Compound & System & Theory & Remark & log10 of the rate in s⁻¹ at which a free site reacts over the barrier with the gas at 1 Torr, 25 °C & log10 of the rate in s⁻¹ at which a free site reacts over the barrier with the gas at 1 Torr, 250 °C & log10 of the rate in s⁻¹ at which a free site reacts over the barrier with the gas at 1 Torr, 600 °C & log10 of the surface reaction rate constant in s⁻¹ at 25 °C, from the adsorbed state & log10 of the surface reaction rate constant in s⁻¹ at 250 °C, from the adsorbed state & log10 of the surface reaction rate constant in s⁻¹ at 600 °C, from the adsorbed state \\
\hline
Si0.5Ge0.5(100)-(2×1), with one F on each dimer atom & etch step (*Si)2(*SiF)GeF + HF(g) → (*Si)(*SiF)GeF2 + *SiH (HF breaking the Ge-Si back bond), at a site where one Ge atom starts bonded to F at 1.74, Si at 2.40, Si at 2.41, Si at 2.46 Å, 1.22 nm² cell & transition-state theory on r2SCAN+rVV10 & this method missed its lab check on barriers; one random arrangement of the alloy & -16.7 & -8.3 & -3.7 & -15.9 & -3.6 & 2.9 \\